DFT results

formula & symmetry & method & energy of formation [eV per atom] \\
\hline
Zr$_3$CS$_3$ & P2$_1$/m, No. 11 & r2SCAN & -1.65 \\
RbCaHgBr$_5$ & C2/c, No. 15 & r2SCAN+rVV10 & -1.55 \\
LiBaGaAs$_2$ & C2/m, No. 12 & r2SCAN & -0.95 \\
K$_4$CaF$_6$ & R-3c, No. 167 & r2SCAN & -3.26 \\
C12H11Cl2N5O2 & P-1 & r2SCAN+rVV10 & -0.11 \\
Zr$_4$AuZn$_3$ & Pmm2, No. 25 & r2SCAN & -0.34 \\
Ca$_2$Zn$_2$In & Cmmm, No. 65 & r2SCAN & -0.40 \\
NaTlPb2Cl8 & P2/m & r2SCAN+rVV10 & -1.35 \\